DFT results

Crystal & Case & Theory & Remark & Energy of the saddle point relative to the starting site (without zero-point energy) [eV] \\
\hline
N diffusion into the stepped Rh(211) surface & 1.4 N atoms/nm², from the lowest-energy site within 2.15 Å below the surface to the lowest-energy site at a depth of 2.15–4.3 Å & BEEF-vdW on rescaled rev-vdW-DF2 geometries & not checked against measurements; not the effective barrier, as the route passes a lower minimum that would trap the atom & 2.11 \\
inward diffusion of O at the Al-terminated γ-TiAl(110) surface & indices of the four-atom cell, the most weakly bound atom of an adsorbed layer of 4.4 O atoms/nm² (3 per cell), with the others left on the surface, from its most stable site up to 2.15 Å deep to that 2.15 to 5 Å deep & r2SCAN+rVV10 on rescaled rev-vdW-DF2 geometries & not checked against measurements; the slab may have a lower magnetic state; the shallow and deep sites lie at nearly one depth; not the effective barrier, as the route passes a lower minimum that would trap the atom & 1.04 \\
outward transport of oxygen atoms at the Mo3Si (110) facet terminated by silicon & 1.5 O/nm², most stable site at 2.15–4.3 Å depth → most stable site at depth ≤ 2.15 Å & BEEF-vdW on rescaled rev-vdW-DF2 geometries & not checked against measurements; not the effective barrier, as the route passes a lower minimum that would trap the atom & 0.52 \\
inward diffusion of O at the Si-terminated hexagonal MoSi2(10-11) surface & O overlayer of areal density 5.6 nm⁻² (4 atoms per cell), most weakly held atom penetrating from its optimal site no more than 2.15 Å beneath the surface to its optimal site 2.15 to 4.3 Å beneath it, remainder left adsorbed & BEEF-vdW on rescaled rev-vdW-DF2 geometries & not checked against measurements; not the effective barrier, as the route passes a lower minimum that would trap the atom & 1.68 \\